Compound & Space group & Case & Theory & Remark & Result \\
\hline
Ag$_3$PS$_4$ & Pmn2$_1$ & substitutional chromium impurity at the phosphorus site, 1 of 4 replaced & DFT-PBEsol & - & substitution energy E$_{sub}$ -0.08 eV \\
Hg3ZnSe2Te2 & R3m & neutral Zn vacancy, 32-atom cell, from the pure elements & r²SCAN+D3(BJ) & - & formation energy E$_f$ 1.80 eV \\
Fe$_7$Co & Fmmm & (110) facet, 5.9 Å thin film & DFT-PBEsol & doubtful & average nearest-neighbour interatomic distance 2.386 angstrom; slab thickness between the outermost nuclei 4.025 angstrom; shortest interatomic contact 2.377 angstrom \\
ScAl$_2$ & P6$_3$/mmc & substitutional yttrium impurity at the scandium site, 1 of 12 replaced & DFT-HSE06 & - & substitution energy E$_{sub}$ -0.07 eV \\
Pt$_8$In$_2$P & Cmmm & - & DFT-r2SCAN & - & a-axis lattice constant 5.615 angstrom; cell length b 5.617 angstrom; cell length c 11.10 angstrom \\
BeCdZnTe$_3$ & P3m1 & (11$\bar{2}$0) facet, 6.4 Å thin film & DFT-HSE06 & - & electron affinity (EA) 3.51 eV \\
purple plague (AuAl$_2$) & Fm$\bar{3}$m & substitutional scandium impurity at the gold site, 1 of 16 replaced & DFT-r2SCAN & - & a-axis lattice constant 6.012 angstrom; average distance from the dopant site to its 8 nearest neighbors 2.959 angstrom; change in cell volume per atom 0.042 % \\
Ga$_4$N$_3$P & Pmn2$_1$ & neutral interstitial lithium, 32-site supercell, all Δμ = 0 relative to the elemental phases & DFT-HSE06 & doubtful: it includes the strain energy of another functional's geometry & formation energy E$_f$ 1.85 eV \\
CrIn$_2$Se$_2$S$_2$ & Imma & - & PBEsol+DMFT & - & largest lasting magnetic moment of any d shell in the paramagnetic regime 3.596 μ_B; largest instantaneous d-electron local moment 3.771 μ_B \\
GeSi3C3Sn & Amm2 & (010) surface, 17.2 Å film & r²SCAN+SOC & doubtful & density of electronic states g(E) within roughly 0.2 eV on either side of the Fermi level 0.213 states/eV per atom \\
Mg2Ag2In & P4/mbm & Ga substituting for In, 1 in 6 & DFT-HSE06 & doubtful: it includes the strain energy of another functional's geometry & substitution energy E$_{sub}$ 0.31 eV \\
V$_3$MnIr$_4$ & Cmmm & - & DFT-PBEsol & - & density of electronic states g(E) within roughly 0.4 eV on either side of the Fermi level 0.901 states/eV per atom; spin polarisation in the vicinity of the Fermi level -1.18 %; maximum local spin moment 1.740 μ_B \\
PdNi$_4$ & I4/m & (110) facet, 12.0 Å thin film & DFT-PBEsol & - & magnetization M 0.61 μ_B/atom \\
Tl2HfSe3 & P21/m & (010) surface, 7.9 Å film & HISS & - & ionisation energy 6.07 eV \\
BiRu$_3$O$_6$ & R3 & substitutional lead impurity at the ruthenium site (site 2 of 3), 1 of 9 replaced & DFT-r2SCAN & - & a-axis lattice constant 5.629 angstrom; cell length c 13.21 angstrom; average distance from the dopant site to its 6 nearest neighbors 2.365 angstrom; change in cell volume per atom 5.111 % \\
AgAuAl$_2$O$_4$ & P$\bar{6}$m2 & - & SevenNet-l3i5 (machine-learned potential) & - & lowest optical phonon frequency at Γ (imaginary shown as negative) 52.74 cm⁻¹ \\
Mg3YZn3 & P63/m & (0001) surface, 6.8 Å film & DFT-PBEsol & - & density of electronic states g(E) within roughly 0.2 eV on either side of the Fermi level 0.698 states/eV per atom \\
La$_3$LuO$_6$ & Pm & substitutional sulfur impurity at the oxygen site (site 1 of 6), 1 of 18 replaced & DFT-PBEsol & doubtful: it relaxed to a cell whose proportions differ from the given one's by over 8% & substitution energy E$_{sub}$ 2.67 eV \\
Sn4Si3Ge5 & P3m1 & neutral Si-on-Sn antisite (site 4 of 4), 36-atom cell, from the pure elements & DFT-r2SCAN & - & formation energy E$_f$ -0.03 eV \\
CoNi2 & I41/amd & (001) surface, 10.3 Å film & DFT-PBEsol & - & density of electronic states g(E) within roughly 0.2 eV on either side of the Fermi level 1.470 states/eV per atom; maximum local spin moment 1.974 μ_B \\
Hg$_3$ZnTe$_4$ & I$\bar{4}$2m & (100) facet, 9.6 Å thin film & DFT-HSE06 & - & electron affinity (EA) 3.86 eV \\
Mg$_{12}$In$_3$Bi & P4/mmm & substitutional lead impurity at the magnesium site (site 1 of 5), 1 of 24 replaced & DFT (LDA) & - & density of electronic states g(E) within roughly 0.4 eV on either side of the Fermi level 0.368 states/eV per atom \\
InGaZnO$_4$ & R3m & substitutional manganese impurity at the zinc site, 1 of 4 replaced & HLE16 & - & M$_{tot}$ per cell 5 μ_B; maximum local spin moment 4.628 μ_B \\
Nb$_4$AlC$_3$ MAX phase & - & substitutional tin impurity at the aluminum site, doped with 12.5% tin & rev-vdW-DF2 & - & density of electronic states g(E) within roughly 0.4 eV on either side of the Fermi level 0.320 states/eV per atom \\